Computed values

- otherwise H-covered Si(110), reaction Si2H6(g) → SiH3* + SiH3* (dissociative adsorption; SiH3 goes to the Ge atom and SiH3 to the Si atom) at two bonded surface atoms (bare Si and bare Ge), 1.25 nm² cell: r2SCAN+rVV10 r(Si-Ge), bond formed, in the product geometry 2.40 Å, d(Si-Si) of the new bond, product 2.36 Å
- clean (001) surface of germanium with 2×1 periodicity, reaction SiH3Cl(g) → SiH3* + Cl* (dissociative adsorption; the two halves go to facing atoms of two dimer rows) at whichever two nearby dimer atoms give the lowest path (bare Ge and bare Ge), 2.56 nm² surface cell: r2SCAN+rVV10 r(Si-Ge), bond formed, in the product geometry 2.39 Å, r(Cl-Ge), bond formed, in the product geometry 2.22 Å